Ga5P3As2 in R3m, -2.25% biaxial strain in the (0001) plane by vdW-DF2 → strain-induced change in total energy 10.89 meV/atom, ⟨σ∥⟩ (tension positive) -3.381 GPa
Al5InAs3P3 in P1, +3.6% uniaxial strain along [100], other dimensions held by PBEsol → strain-induced change in total energy 11.86 meV/atom, σ (uniaxial, tension positive) 4.640 GPa